Simulation summary

With GGA-PBEsol, we obtain for Bi replacing Te (Bi$_{\mathrm{Te}}$) (next to 3 Cd and 1 Mg) in MgCd$_3$S$_3$Te (Cm) (substitution level 1/4) (remark: doubtful) a net spin magnetic moment per cell of 0.331 μ_B and a maximum local spin moment of 0.088 μ_B.
With HSE, we obtain for Mg$_3$RhCu$_2$ (P$\bar{3}$m1) a near-Fermi-level density of states (DOS, window half-width ≈ 0.4 eV) of 0.337 states/eV per atom.
With r²SCAN, we obtain for I replacing Se (I$_{\mathrm{Se}}$) (next to 3 Cu and 3 Hf) in Cu$_2$HfSe$_3$ (P$\bar{1}$) (substitution level 1/12) a substitution energy E$_{sub}$ of 1.79 eV.
Calculations on Ga replacing Ge (Ga$_{\mathrm{Ge}}$) (next to 1 Ge and 3 Si) in SnGeSi$_4$ (P3m1) (substitution level 1/6) with GGA-PBEsol yield a near-Fermi-level density of states (DOS, window half-width ≈ 0.4 eV) of 0.099 states/eV per atom.
Calculations on the (10-10) surface of MgSc2SnO6 (P-3m1) (11.6 Å film) with GGA-PBEsol yield an E$_{vac}$ − E$_{CBM}$ of 3.92 eV.
Calculations on BaGaGe (P$\bar{6}$m2) with vdW-DF-C09 (remark: doubtful: it includes the strain energy of another functional's geometry) yield a ΔH$_{mix}$ relative to BaGa$_2$ (P6/mmm) and BaGe$_2$ (P6/mmm) of -63.30 meV atom⁻¹.
Calculations on Ti replacing In (Ti$_{\mathrm{In}}$) (next to 3 As and 1 P) in In$_4$Ga$_3$P$_3$As$_4$ (Cm) (substitution level 1/12) with r²SCAN+D3(BJ)-ATM yield a substitution energy E$_{sub}$ of -0.07 eV.
Calculations on Sn$_6$Se$_5$ (C2/m) with AM05 yield a near-Fermi-level density of states (DOS, window half-width ≈ 0.4 eV) of 0.339 states/eV per atom.
With HSE, we obtain for MgPb3S4 (C2/m) a calculated max. energy gap near E$_F$ of 0.574 eV and a calculated E$_{gap}$ (HOMO-LUMO) of 0.574 eV.
Calculations on HfZrSnS$_6$ (R3) with SevenNet-l3i5+D3(BJ) (machine-learned potential) yield a formation energy of -1.26 eV/atom.
Calculations on a neutral B interstitial in Zr2PdAu3 (P4mm) (24-atom cell) with r²SCAN yield a near-Fermi-level density of states (DOS, window half-width ≈ 0.4 eV) of 0.407 states/eV per atom.
Calculations on a neutral vacancy on the Se sublattice (V$_{\mathrm{Se}}$) (next to 1 Mg and 3 Zn) in MgZn$_4$Se$_5$ (I$\bar{4}$) (30-atom cell, chemical potentials of the pure elements) with LDA (remark: doubtful: it includes the strain energy of another functional's geometry) yield a defect formation enthalpy ΔH$_f$ of 3.94 eV.
With MACE-MPA-0 (machine-learned potential), we obtain for a neutral Lu antisite on the La site (Lu$_{\mathrm{La}}$) (site 2 of 2) in La$_2$YLuO$_6$ (R3) (30-atom cell, chemical potentials of the pure elements) a defect formation enthalpy ΔH$_f$ of -0.59 eV.
As measured, undoped Sr2FeNbO6 (cubic double perovskite, Fm-3m) has a band gap of 2.06 eV. With r²SCAN, we obtain for Zn replacing Fe (Zn$_{\mathrm{Fe}}$) in strontium iron niobate (Sr$_2$FeNbO$_6$) (Fm$\bar{3}$m) (substitution level 1/4) (remark: not the ground state) a calculated max. energy gap near E$_F$ of 0.570 eV and a calculated E$_{gap}$ (HOMO-LUMO) of 0.000 eV.
Calculations on a neutral O vacancy in FrSbO3 (P-1) (30-atom cell) with r²SCAN-L yield a calculated max. energy gap near E$_F$ of 1.682 eV and a calculated E$_{gap}$ (HOMO-LUMO) of 1.682 eV.
Calculations on MgSc2Pd3 (P4/mmm) with HSE yield a near-Fermi-level density of states (DOS, window half-width ≈ 0.2 eV) of 0.399 states/eV per atom.
Calculations on Cu_Ir (14-fold site) in Mg2Ir5ZnB2 (P4/mbm, tetragonal) (1 in 20) with r²SCAN yield a cell length a of 9.378 Å, a unit-cell parameter c of 2.920 Å, a mean dopant-site bond length (CN = 2) of 2.213 Å and a volumetric strain based on volume per atom of -0.192 %.
With r²SCAN+rVV10, we obtain for Pd replacing Ru (Pd$_{\mathrm{Ru}}$) (next to 1 Ag, 7 Al, 2 Co and 4 Ru) in Ru$_3$CoAgAl$_5$ (Cm) (substitution level 1/9) (remark: doubtful: it includes the strain energy of another functional's geometry) a substitution energy E$_{sub}$ of 0.22 eV.
Calculations on K$_4$HgP$_2$(11$\bar{2}$0) (R$\bar{3}$m) (d$_{slab}$ = 14.0 Å) with WC yield an E$_{vac}$ − E$_{CBM}$ of 1.48 eV.
Calculations on a neutral vacancy on the Ti sublattice (V$_{\mathrm{Ti}}$) (site 2 of 2) in Ti$_3$Nb$_3$Ir$_2$ (Pmm2) (32-atom cell, chemical potentials of the pure elements) with GGA-PBEsol yield a defect formation enthalpy ΔH$_f$ of 3.11 eV.
With SevenNet-l3i5 (machine-learned potential), we obtain for K$_2$TlPO$_4$ (I$\bar{4}$2m) a V/N of 18.5 Å^3/atom.
With GGA-PBEsol, we obtain for Hf replacing Zr (Hf$_{\mathrm{Zr}}$) (8-fold site) in Zr$_5$Pt$_3$ (P6$_3$/mcm) (substitution level 1/20) a near-Fermi-level density of states (DOS, window half-width ≈ 0.4 eV) of 1.081 states/eV per atom.
Calculations on Ba$_2$IrRh$_3$Ga$_{10}$ (Cm) with MACE-MPA-0 (machine-learned potential) yield a formation energy of -0.54 eV/atom.
Calculations on the (001) surface of Ti2Ga (Cmcm) (11.3 Å film) with r²SCAN+SOC yield a work function Φ of 4.33 eV.
Calculations on V$_{10}$Co(001) (C2/m) (d$_{slab}$ = 11.1 Å) with r²SCAN yield a near-Fermi-level density of states (DOS, window half-width ≈ 0.2 eV) of 1.142 states/eV per atom.
Calculations on Ni replacing Au (Ni$_{\mathrm{Au}}$) in RbKAuSb (Amm2) (substitution level 1/8) with r²SCAN yield a cell length a of 6.797 Å, a b of 10.76 Å, a unit-cell parameter c of 7.869 Å, a mean dopant-site bond length (CN = 2) of 2.505 Å and a volumetric strain based on volume per atom of -0.377 %.
Calculations on a neutral Pd vacancy in SrScPd2Al (I-4m2) (25-atom cell) with r²SCAN yield a near-Fermi-level density of states (DOS, window half-width ≈ 0.4 eV) of 0.725 states/eV per atom.
Calculations on a neutral Al antisite on the Se site (Al$_{\mathrm{Se}}$) (site 3 of 8) in InGa$_2$AlSe$_4$ (P3m1) (supercell of 48 atoms) with HSE06+D3(BJ) (remark: doubtful: the k-mesh, or the interpolation on it, may be too coarse) yield a calculated max. energy gap near E$_F$ of 0.502 eV, a net spin magnetic moment per cell of 0.000 μ_B and a maximum local spin moment of 0.000 μ_B.
With PET-OMat-S+D3(BJ) (machine-learned potential), we obtain for HgZnCd$_3$STe$_4$ (P1) a V/N of 31.2 Å^3/atom.
With HSE, we obtain for Pt replacing Au (Pt$_{\mathrm{Au}}$) in Li$_2$AuSn$_2$ (Fddd) (substitution level 1/6) a near-Fermi-level density of states (DOS, window half-width ≈ 0.4 eV) of 0.244 states/eV per atom.
Calculations on a slab model of the (110) surface of HgTl (slab thickness of about 11 Å) with HSE yield a calculated VBM–CBM gap of 0.00 eV.
With r²SCAN, we obtain for a neutral Cu interstitial in La2BiFeO6 (R3) (30-atom cell) a net spin magnetic moment per cell of 14 μ_B and a maximum local spin moment of 4.039 μ_B.